Simulation summary

## tetragonal Cu₂InBS₄ (I-4, tetragonal)
r2SCAN meta-GGA results
refractive indices for light polarised (across c): 2.772
refractive indices for light polarised (along c): 2.793